Calculated properties

r2SCAN on HSE06 geometries gives an Al atom occupying a Si lattice site neighboring the K interstitial (Al(Si)–K(i)) in α-quartz silica (charge +1, spin 1/2, about C1 symmetry, nucleus: Si with 4 O at 1.60 to 1.63 Å, 3.47 Å from the atom with the most spin) (remark: HSE06, which gave the structure, may spread the hole too far; the isotropic part lacks core polarization) a ²⁹Si Fermi contact term of 14.4 MHz and an anisotropic HF interaction constant b for ²⁹Si (defined by A∥ = a + 2b) of 0.42 MHz.

PBEsol on HSE06 geometries gives a F atom occupying a C lattice site neighboring a Ti atom occupying a Si lattice site (FC–TiSi) in 4H-silicon carbide (4H polytype, charge 0, spin 1/2, on the hexagonal site of Si and the quasi-cubic site of C, about Cs symmetry, nucleus: Si with 4 C at 1.86 to 1.91 Å, 3.09 Å from the atom with the most spin, mean of 2 alike) (remark: the isotropic part lacks core polarization) a ²⁹Si Fermi contact term of -8.66 MHz and an anisotropic HF interaction constant b for ²⁹Si (defined by A∥ = a + 2b) of 0.37 MHz.